DFT-LDA predicts that the (10-10) surface of Ca2RhZn3 (P63/mmc) (13.8 Å film) has an electron work function of 1.77 eV.

r2SCAN+D3(BJ) predicts that the (100) surface of CuIn2AsS2 (I-4m2, #119) (10.2 Å film) has an electron work function of 4.45 eV.

DFT (PBEsol) gives the (11-20) surface of TbAl2Si2 (P-3m1, #164) (4.2 Å film) an electron work function of 4.00 eV.

DFT-LDA predicts that the (0001) surface of Sc3Rh2 (P-3m1) (16.6 Å film) has an electron work function of 3.03 eV.

DFT-LDA predicts that the (110) surface of BaY2Ag3 (P4/mmm, #123) (7.9 Å film) has an electron work function of 2.32 eV.

DFT (PBEsol) predicts that the (100) surface of CoPd3Ni4 (I4/mmm, #139) (9.2 Å film) has an electron work function of 5.04 eV.

Measurements on RuO2 (P42/mnm) find a work function of 4.95 eV (uniformly oxidised above 600 C). vdW-DF-cx gives the (100) surface of RuO2 (C2/m) (6.9 Å film) an electron work function of 5.67 eV.

r2SCAN meta-GGA predicts that a slab model of the (001) surface of CoNi (about 8 Å thick ({10-11} on the underlying hexagonal axes), with Ir for the outermost Co) has an electron work function of 5.31 eV.

DFT-LDA gives the (10-10) surface of Hf2NiAsP (P63/mmc) (9.8 Å film) an electron work function of 3.90 eV.

r2SCAN meta-GGA predicts that the (11-20) surface of Y3C2 (R-3m, #166) (3.6 Å film) has an electron work function of 2.02 eV.

vdW-DF2 predicts that the (110) surface of ordered NbW0.8Mo0.2 (P4/mmm, #123) (4.5 Å film) has an electron work function of 4.67 eV.

HISS gives a slab model of the (110) surface of Ti2ZnGe3 (about 8 Å thick (on the ordered crystal's own axes)) an electron work function of 4.26 eV.

WC gives the (110) surface of Nb3Ag2 (I4/mmm) (7.1 Å film) an electron work function of 4.28 eV.

DFT (PBEsol) predicts that the (0001) surface of TaRu3 (R-3m, #166) (21.9 Å film) has an electron work function of 4.70 eV.

r2SCAN+SOC predicts that the (010) surface of La5YSb6 (C2/m, #12) (20.4 Å film) has an electron work function of 3.49 eV.

optPBE-vdW gives the (001) surface of WPt8 (I4/mmm) (5.8 Å film) an electron work function of 5.60 eV.

HISS gives the (100) surface of LaPtAlSi2 (I4mm, #107) (10.9 Å film) an electron work function of 3.88 eV.

vdW-DF3-opt1 gives the (101) surface of Ti3WCo2 (P4/mmm, #123) (11.5 Å film) an electron work function of 4.30 eV.

HSE06 hybrid DFT predicts that the (101) surface of NiAu4Ag (P4/mmm, #123) (11.1 Å film) has an electron work function of 4.84 eV.

r2SCAN meta-GGA predicts that the (110) surface of Y2CuGa (Fm-3m, #225) (7.4 Å film) has an electron work function of 3.68 eV.

HSEsol predicts that the (110) surface of WFe2Al (P4/mmm, #123) (16.1 Å film) has an electron work function of 4.96 eV.

DFT (PBEsol) predicts that the (001) surface of MgScNi (Cmcm) (3.8 Å film) has an electron work function of 3.60 eV.

DFT (PBEsol) gives the (10-11) surface of Cu7In6 (R-3m, #166) (13.3 Å film) an electron work function of 4.22 eV.

DFT (PBEsol) predicts that the (001) surface of LiRuO3 (Pnma, #62) (10.0 Å film) has an electron work function of 5.67 eV.

HSE06 hybrid DFT predicts that the (110) surface of V5Cr4Zn (P4/mmm, #123) (6.2 Å film) has an electron work function of 4.94 eV.

HSE06+D3(BJ) gives a sheet of OsO2Cl2 (I4/mmm) (2 layers) an electron work function of 7.32 eV.

optPBE-vdW predicts that a (10-10) film of LaScPd2Ga2 (about 12 Å thick, with Zn for the outermost Ga) has an electron work function of 4.34 eV.

TASK gives the (10-10) surface of LuIrAl (P-62m) (6.0 Å film) an electron work function of 3.01 eV.

WC gives the (100) surface of BaMgCuAs2 (I-4m2) (8.4 Å film) an electron work function of 3.05 eV.

DFT-LDA gives the (10-10) surface of AuBi2Sb (R-3m, #166) (3.7 Å film) an electron work function of 4.57 eV.

vdW-DF3-opt2 predicts that the (100) surface of Cu8Al3 (C2/m, #12) (4.0 Å film) has an electron work function of 4.71 eV.

HSE03 predicts that the (11-20) surface of ZrTa2WC4 (R3m, #160) (6.3 Å film) has an electron work function of 3.87 eV.